r2SCAN run on hexagonal Fe9Ga2Ge3Te8 [P-6m2] (remark: the magnetic order is undecided) finished: net moment = 0.97 μB per atom
rev-vdW-DF2 run on Li3Mo2Ir6Ga [Immm] finished: net moment = 0.00 μB per atom
PBEsol run on cubic FMg3N3Ta [Pm-3m] finished: net moment = 0.00 μB per atom
r2SCAN run on orthorhombic As4CoFeMn4 [I222] finished: net moment = 0.00 μB per atom